Simulation summary

wurtzite gallium(III) nitride, Li dopant on a Ga site (Li_Ga), charge +1, spin 3/2, about Cs symmetry, nucleus: Ga with 4 N at 1.92 to 1.95 Å, 1.95 Å from the atom with the most spin, mean of 4 alike; HSE (remark: a lower, rearranged state exists; the ground state is unsure; the isotropic part lacks core polarization); A_iso(⁶⁹Ga): -35.8 MHz; Ga-69 dipolar hyperfine constant A_dip (A∥ = A_iso + 2A_dip): 0.70 MHz